ωB97X-D3(BJ) predicts that gaseous SbCl2(NMe2)⁺ (doublet, cation of: dichloro(dimethylamido)antimony) has a distance from central Sb to ligand Cl of 2.288 Å, an interatomic distance d(Sb-N) of 2.177 Å, an angle subtended at Sb by two Cl atoms of 98 °, a minimum Cl-Sb-N angle of 90 ° and a maximum bond angle θ(Cl-Sb-N) of 91 °.